Within DD-r²SCANH with spin-orbit coupling, CsLa2Br4Cl (I4/mcm) is found to have a DD-r²SCANH Eg(min. direct) − Eg(fundamental) of 0.05 eV.
Within DD-r²SCANH with spin-orbit coupling, Au3CuS2 (No. 2) is found to have a DD-r²SCANH Eg(min. direct) − Eg(fundamental) of 0.05 eV.
LiCd2Te2F13 (P1) was studied in DD-r²SCANH with spin-orbit coupling, where its DD-r²SCANH Eg(min. direct) − Eg(fundamental) equals 0.20 eV.
Within DD-r²SCANH with spin-orbit coupling, GaLiSi2O6 (No. 15) is found to have a DD-r²SCANH Eg(min. direct) − Eg(fundamental) of 0.16 eV.
KAlICl3 (P212121) was studied in DD-r²SCANH with spin-orbit coupling, where its DD-r²SCANH Eg(min. direct) − Eg(fundamental) equals 0.02 eV.
RbAlSe2O8 (No. 12) was studied in DD-r²SCANH with spin-orbit coupling, where its DD-r²SCANH Eg(min. direct) − Eg(fundamental) equals 0.28 eV.
Within DD-r²SCANH with spin-orbit coupling, Pb2CaTeO6 (No. 14) is found to have a DD-r²SCANH Eg(min. direct) − Eg(fundamental) of 0.03 eV.
Within DD-r²SCANH with spin-orbit coupling, La2TiO5 (Pnma) is found to have a DD-r²SCANH Eg(min. direct) − Eg(fundamental) of 0.14 eV.
BPO4 (P1) was studied in DD-r²SCANH, where its DD-r²SCANH Eg(min. direct) − Eg(fundamental) equals 0.19 eV.
Within DD-r²SCANH, magnesite (MgCO3) is found to have a DD-r²SCANH Eg(min. direct) − Eg(fundamental) of 0.44 eV.
K2PbO3 (Cmc21) was studied in DD-r²SCANH with spin-orbit coupling, where its DD-r²SCANH Eg(min. direct) − Eg(fundamental) equals 0.01 eV.
LiTlO2 (I41/amd) was studied in DD-r²SCANH with spin-orbit coupling, where its DD-r²SCANH Eg(min. direct) − Eg(fundamental) equals 1.27 eV.